Simulation summary

| compound | symmetry | case | theory | remark | result |
|---|---|---|---|---|---|
| amorphous Al2O3 with 7.2 OH per nm² | - | B atom (in B2H6; bonded to 4 H) of reacted B2H6 (rearranged), coverage 0.90 per nm² | PBEsol ΔSCF on r2SCAN+rVV10 geometries | not checked against measurements; one small patch, and a learned potential made the glass; the surface is metastable, as it has a lower form; other products may be lower | B 1s binding energy shift relative to B bonded to 4 H and B in gas-phase B2H6 -3.22 eV |
| clean RuAl(110) | - | B atom (bonded to 4 H and B) of intact adsorbed B2H6, coverage 1.00 per nm² | PBEsol ΔSCF on r2SCAN+rVV10 geometries | not checked against measurements; at best metastable, as a reacted form is lower; a charge-transfer final state, so the main line may lie higher | binding-energy shift ΔEB of the B 1s level from that of B bound to 4 H and one B in gaseous B2H6 after addition of the adsorbate-free surface's work function φ -2.58 eV |
| bare Cu(111) | - | B atom (in BBr2; bonded to 2 Br, and to 3 Cu of the surface) of reacted BBr3 (split into BBr2 (on Cu) and Br (on Cu)), coverage 1.14 per nm² | r2SCAN ΔSCF on r2SCAN+rVV10 geometries | not checked against measurements; other products may be lower | XPS chemical shift of B 1s vs. B bonded to 3 Br in BBr3(g) (adsorbate-free surface work function added) -4.45 eV; initial-state (IS) shift of the B 1s core-electron binding energy from that of B attached to 3 Br in gaseous BBr3, corrected by adding the adsorbate-free surface's work function -0.94 eV; B 1s binding-energy shift due to final-state effects, relative to boron bonded to 3 bromine atoms in gaseous BBr3, after adding the work function of the surface without adsorbates -3.51 eV |
| c-Si | - | B_Si-Sb_Si, charge 0, atom: B with 3 Si at 2.07 to 2.08 Å and 1 Sb at 2.31 Å, part of the defect | PBEsol ΔSCF on r2SCAN geometries | such values missed their lab check, which had only other elements; one k-point can split like atoms by about 0.3 eV | B 1s core-level binding energy shift relative to substitutional B on the Si site in charge state -1 0.65 eV |
| am-SiO2 with a surface OH concentration of 4.1 per nm² | - | B atom (in BCl2; bonded to 2 Cl, and to O of the surface) of the adsorbed product of the step O-H* + BCl3 → O-BCl2* + HCl, coverage 0.69 per nm² | HSE06 ΔSCF on r2SCAN+rVV10 geometries | not checked against measurements; one small patch, and a learned potential made the glass; the surface is metastable, as it has a lower form; the product may have lower forms | B 1s core-level shift with respect to B bound to 3 Cl atoms in gaseous BCl3 -0.58 eV |
| zinc blende Si0.5Ge0.5 | F-43m | B_Ge-O_i, an ordered alloy, charge -1, atom: B with 1 O at 1.41 Å and 3 Si at 2.09 Å, part of the defect | PBEsol ΔSCF on r2SCAN geometries | such values missed their lab check, which had only other elements; one k-point can split like atoms by about 0.3 eV | B 1s core-level binding energy shift relative to substitutional B on the Ge site in charge state -1 0.74 eV |
| hexagonal BN | - | point defect v_N, at the measured lattice, charge -1, atom: B with 3 N at 1.43 to 1.45 Å, 2.9 Å from the defect | HSE06 ΔSCF on r2SCAN geometries | such values missed their lab check, which had only other elements | B 1s core-level binding energy shift from the defect-free crystal -1.79 eV |
| 2H-AlN | - | B_Al-N_i, charge -1, atom: B with 4 N at 1.47 to 1.70 Å, part of the defect | r2SCAN ΔSCF | such values missed their lab check, which had only other elements | B 1s core-level binding energy shift relative to substitutional B on the Al site in charge state 0 -1.42 eV; initial-state term of ΔEB(B 1s) (reference: B on the Al site, defect charge 0) -1.51 eV; final-state contribution to the B 1s core-level shift relative to B on the Al site in charge state 0 0.09 eV |
| amorphous InGaZnO4 with 6.9 OH per nm² | - | B atom (bonded to 3 Cl, and to O of the surface) of intact adsorbed BCl3, coverage 0.86 per nm² | r2SCAN ΔSCF on r2SCAN+rVV10 geometries | not checked against measurements; one small patch, and a learned potential made the glass; the surface is metastable, as it has a lower form; a bond of the surface opens | B 1s core-level shift with respect to B bound to 3 Cl atoms in gaseous BCl3 -2.48 eV; B 1s initial-state shift vs. B bound to 3 Cl in BCl3(g) -1.16 eV; B 1s core-level shift minus its initial-state part, relative to B bonded to 3 Cl in gas-phase BCl3 -1.32 eV |
| germanium (100) surface (2×1) whose dimers each carry one hydrogen atom and one OH group, with all the groups on the same side of the row | - | B atom (in BCl2; bonded to 2 Cl, and to O of the surface) of the adsorbed product of the step O-H* + BCl3 → O-BCl2* + HCl, coverage 0.78 per nm² | PBEsol ΔSCF on r2SCAN+rVV10 geometries | not checked against measurements; the product may have lower forms; less sure, as electrons probably drifted into a level that the hole pulls down | B 1s core-level shift with respect to B bound to 3 Cl atoms in gaseous BCl3 -2.76 eV |
| 4H-SiC | - | B_C-P_Si, 4H polytype, charge 0, on the C site with 4 Si at 1.89 Å and the Si site with 4 C at 1.88 to 1.89 Å, atom: B with 1 P at 1.85 Å and 3 Si at 1.94 Å, part of the defect | PBEsol ΔSCF on r2SCAN geometries | such values missed their lab check, which had only other elements | B 1s core-level binding energy shift relative to substitutional B on the Si site in charge state -1 -2.55 eV |
| Mo(110) (clean surface) | - | B atom (bonded to 3 Cl, and to 3 Mo of the surface) of intact adsorbed BCl3, coverage 0.89 per nm² | PBEsol ΔSCF on r2SCAN+rVV10 geometries | not checked against measurements; at best metastable, as a reacted form is lower | XPS chemical shift of B 1s vs. B bonded to 3 Cl in BCl3(g) (adsorbate-free surface work function added) -3.32 eV |